DFT results

When Ag4Au4Ca in I4/mmm, #139 is calculated with r2SCAN, the unscreened plasma energy of free electrons is 6.39 eV, the least unscreened plasma energy over polarisations is 5.58 eV, the plasmonic quality −ε1/ε2 at 633 nm is 1.4, the sunlight absorbed by an opaque piece is 25 %, the daylight through a 10 nm film is 41 % and the width of hyperbolic range is 0.00 eV.
We ran r2SCAN on CaGeNb in P4/nmm, #129 and found that its unscreened plasma energy of free electrons is 3.42 eV, its least unscreened plasma energy over polarisations is 0.98 eV, its lowest plasmon is 15.66 eV, its sunlight absorbed by an opaque piece is 52 %, its daylight through a 10 nm film is 24 % and its width of hyperbolic range is 0.58 eV.
When CuRh5Ti4 in P4/mmm, #123 is calculated with r2SCAN, the unscreened plasma energy of free electrons is 3.83 eV, the least unscreened plasma energy over polarisations is 2.01 eV, the lowest plasmon is 11.14 eV, the sunlight absorbed by an opaque piece is 44 %, the daylight through a 10 nm film is 19 % and the width of hyperbolic range is 0.00 eV.
When Cu5Si2 in Cmcm, #63 is calculated with r2SCAN, the unscreened plasma energy of free electrons is 7.63 eV, the least unscreened plasma energy over polarisations is 5.79 eV, the lowest plasmon is 17.30 eV, the plasmonic quality −ε1/ε2 at 633 nm is 3.1, the sunlight absorbed by an opaque piece is 21 % and the daylight through a 10 nm film is 51 %.
When MgNi6W in P4/mmm, #123 is calculated with r2SCAN, the unscreened plasma energy of free electrons is 2.17 eV, the least unscreened plasma energy over polarisations is 2.11 eV, the lowest plasmon is 10.89 eV, the plasmonic quality −ε1/ε2 at 633 nm is 0.17, the sunlight absorbed by an opaque piece is 35 % and the daylight through a 10 nm film is 12 %.
We ran r2SCAN on BaCu5Si2 in Immm and found that its unscreened plasma energy of free electrons is 4.67 eV, its least unscreened plasma energy over polarisations is 2.84 eV, its lowest plasmon is 12.25 eV, its sunlight absorbed by an opaque piece is 45 %, its daylight through a 10 nm film is 36 % and its width of hyperbolic range is 0.50 eV.
We ran r2SCAN on CoLaP2Ru in I-4m2, #119 and found that its unscreened plasma energy of free electrons is 3.80 eV, its least unscreened plasma energy over polarisations is 3.65 eV, its lowest plasmon is 8.25 eV, its sunlight absorbed by an opaque piece is 47 %, its daylight through a 10 nm film is 24 % and its width of hyperbolic range is 0.00 eV.
We ran r2SCAN on Au3Ba2Ga4Sb in P-4m2, #115 and found that its unscreened plasma energy of free electrons is 3.47 eV, its least unscreened plasma energy over polarisations is 1.85 eV, its lowest plasmon is 11.46 eV, its plasmonic quality −ε1/ε2 at 633 nm is 0.14, its sunlight absorbed by an opaque piece is 39 % and its daylight through a 10 nm film is 25 %.
We ran r2SCAN on InMg6Ni2 in Immm, #71 and found that its unscreened plasma energy of free electrons is 4.25 eV, its least unscreened plasma energy over polarisations is 3.90 eV, its lowest plasmon is 11.43 eV, its plasmonic quality −ε1/ε2 at 633 nm is 0.46, its sunlight absorbed by an opaque piece is 28 % and its daylight through a 10 nm film is 18 %.
When AlCr2V3 in P4/mmm, #123 is calculated with r2SCAN, the unscreened plasma energy of free electrons is 2.64 eV, the least unscreened plasma energy over polarisations is 0.92 eV, the lowest plasmon is 17.05 eV, the sunlight absorbed by an opaque piece is 44 %, the daylight through a 10 nm film is 14 % and the width of hyperbolic range is 0.00 eV.
When La7Zn3 in C2/m, #12 is calculated with r2SCAN, the unscreened plasma energy of free electrons is 2.35 eV, the least unscreened plasma energy over polarisations is 1.98 eV, the lowest plasmon is 11.02 eV, the plasmonic quality −ε1/ε2 at 633 nm is 0.49, the sunlight absorbed by an opaque piece is 32 % and the daylight through a 10 nm film is 20 %.
When Ni2Sc6Sn in Immm, #71 is calculated with r2SCAN, the unscreened plasma energy of free electrons is 1.20 eV, the lowest plasmon is 13.72 eV, the sunlight absorbed by an opaque piece is 46 %, the daylight through a 10 nm film is 28 %, the width of hyperbolic range is 0.00 eV and the mean interband ε2 from 800 to 2500 nm is 36.
We ran r2SCAN on AlMn3Ti4 in P4/mmm, #123 and found that its unscreened plasma energy of free electrons is 3.17 eV, its least unscreened plasma energy over polarisations is 2.23 eV, its lowest plasmon is 16.23 eV, its sunlight absorbed by an opaque piece is 43 %, its daylight through a 10 nm film is 16 % and its width of hyperbolic range is 0.00 eV.
When Sr2Pd5Si3 in Ibam is calculated with r2SCAN, the unscreened plasma energy of free electrons is 3.14 eV, the least unscreened plasma energy over polarisations is 2.37 eV, the lowest plasmon is 12.27 eV, the plasmonic quality −ε1/ε2 at 633 nm is 0.88, the sunlight absorbed by an opaque piece is 36 % and the daylight through a 10 nm film is 41 %.
When TiTaGe2As2 in P4mm is calculated with r2SCAN, the unscreened plasma energy of free electrons is 3.52 eV, the least unscreened plasma energy over polarisations is 1.87 eV, the lowest plasmon is 19.48 eV, the sunlight absorbed by an opaque piece is 51 %, the daylight through a 10 nm film is 20 % and the width of hyperbolic range is 0.00 eV.
When Ta3W in Pm-3n is calculated with r2SCAN, the unscreened plasma energy of free electrons is 3.51 eV, the lowest plasmon is 22.43 eV, the sunlight absorbed by an opaque piece is 37 %, the daylight through a 10 nm film is 15 % and the mean interband ε2 from 800 to 2500 nm is 53.
When BaSrAl2 in Amm2 is calculated with r2SCAN, the unscreened plasma energy of free electrons is 2.54 eV, the least unscreened plasma energy over polarisations is 1.69 eV, the lowest plasmon is 9.51 eV, the sunlight absorbed by an opaque piece is 53 %, the daylight through a 10 nm film is 40 % and the width of hyperbolic range is 0.00 eV.
We ran r2SCAN on Ni4Al11 in P-1 and found that its unscreened plasma energy of free electrons is 4.62 eV, its least unscreened plasma energy over polarisations is 4.13 eV, its lowest plasmon is 17.51 eV, its plasmonic quality −ε1/ε2 at 633 nm is 0.31, its sunlight absorbed by an opaque piece is 32 % and its daylight through a 10 nm film is 15 %.
We ran r2SCAN on CeNi2 in Fd-3m, #227 and found that its unscreened plasma energy of free electrons is 2.93 eV, its lowest plasmon is 13.66 eV, its sunlight absorbed by an opaque piece is 36 %, its daylight through a 10 nm film is 11 % and its mean interband ε2 from 800 to 2500 nm is 60.
When Yb2Pb in P63/mmc is calculated with r2SCAN, the unscreened plasma energy of free electrons is 1.71 eV, the lowest plasmon is 11.94 eV, the sunlight absorbed by an opaque piece is 48 %, the daylight through a 10 nm film is 18 %, the width of hyperbolic range is 0.00 eV and the mean interband ε2 from 800 to 2500 nm is 26.
When Ir5Ni2Ru2 in P-1, #2 is calculated with r2SCAN, the unscreened plasma energy of free electrons is 4.72 eV, the least unscreened plasma energy over polarisations is 4.41 eV, the plasmonic quality −ε1/ε2 at 633 nm is 0.78, the sunlight absorbed by an opaque piece is 21 %, the daylight through a 10 nm film is 9 % and the width of hyperbolic range is 0.00 eV.
We ran r2SCAN on InLaMg11 in C2/m, #12 and found that its unscreened plasma energy of free electrons is 4.32 eV, its least unscreened plasma energy over polarisations is 3.66 eV, its lowest plasmon is 10.96 eV, its plasmonic quality −ε1/ε2 at 633 nm is 1.1, its sunlight absorbed by an opaque piece is 25 % and its daylight through a 10 nm film is 20 %.
When Rh2Sr3Zn9 in Immm, #71 is calculated with r2SCAN, the unscreened plasma energy of free electrons is 3.70 eV, the least unscreened plasma energy over polarisations is 2.88 eV, the lowest plasmon is 11.80 eV, the plasmonic quality −ε1/ε2 at 633 nm is 0.64, the sunlight absorbed by an opaque piece is 34 % and the daylight through a 10 nm film is 33 %.
When Cu8AgAl4 in Pmm2 is calculated with r2SCAN, the unscreened plasma energy of free electrons is 5.70 eV, the least unscreened plasma energy over polarisations is 3.96 eV, the lowest plasmon is 14.83 eV, the plasmonic quality −ε1/ε2 at 633 nm is 0.51, the sunlight absorbed by an opaque piece is 29 % and the daylight through a 10 nm film is 22 %.
When BaCuGe in P-6m2, #187 is calculated with r2SCAN, the unscreened plasma energy of free electrons is 4.19 eV, the least unscreened plasma energy over polarisations is 1.39 eV, the lowest plasmon is 2.79 eV, the width of clear window above plasmon is 0.00 eV, the plasmonic quality −ε1/ε2 at 633 nm is 0.81 and the sunlight absorbed by an opaque piece is 43 %.
When AlZnZr in P63/mmc, #194 is calculated with r2SCAN, the unscreened plasma energy of free electrons is 4.08 eV, the least unscreened plasma energy over polarisations is 2.87 eV, the lowest plasmon is 15.86 eV, the sunlight absorbed by an opaque piece is 49 %, the daylight through a 10 nm film is 28 % and the width of hyperbolic range is 0.00 eV.
When Sr2Ru12P7 in P-6 is calculated with r2SCAN, the unscreened plasma energy of free electrons is 1.69 eV, the least unscreened plasma energy over polarisations is 1.05 eV, the lowest plasmon is 21.22 eV, the sunlight absorbed by an opaque piece is 45 %, the daylight through a 10 nm film is 21 % and the width of hyperbolic range is 0.00 eV.
We ran r2SCAN on B2CaLaPd8 in P6/mmm, #191 and found that its unscreened plasma energy of free electrons is 4.08 eV, its least unscreened plasma energy over polarisations is 3.54 eV, its lowest plasmon is 22.77 eV, its plasmonic quality −ε1/ε2 at 633 nm is 0.11, its sunlight absorbed by an opaque piece is 42 % and its daylight through a 10 nm film is 27 %.
We ran r2SCAN on BaPd4SnP2 in P4/mmm and found that its unscreened plasma energy of free electrons is 4.39 eV, its least unscreened plasma energy over polarisations is 2.93 eV, its lowest plasmon is 12.38 eV, its plasmonic quality −ε1/ε2 at 633 nm is 0.44, its sunlight absorbed by an opaque piece is 42 % and its daylight through a 10 nm film is 37 %.
We ran r2SCAN on NiY4Zn in F-43m, #216 and found that its unscreened plasma energy of free electrons is 1.71 eV, its lowest plasmon is 12.68 eV, its sunlight absorbed by an opaque piece is 42 %, its daylight through a 10 nm film is 22 % and its mean interband ε2 from 800 to 2500 nm is 35.
We ran r2SCAN on AuLa2Pt2 in P4/mbm, #127 and found that its unscreened plasma energy of free electrons is 3.73 eV, its least unscreened plasma energy over polarisations is 3.60 eV, its lowest plasmon is 11.09 eV, its plasmonic quality −ε1/ε2 at 633 nm is 0.15, its sunlight absorbed by an opaque piece is 44 % and its daylight through a 10 nm film is 38 %.
We ran r2SCAN on RuTaTiW in P4mm, #99 and found that its unscreened plasma energy of free electrons is 5.56 eV, its least unscreened plasma energy over polarisations is 4.98 eV, its lowest plasmon is 16.13 eV, its sunlight absorbed by an opaque piece is 39 %, its daylight through a 10 nm film is 17 % and its width of hyperbolic range is 0.00 eV.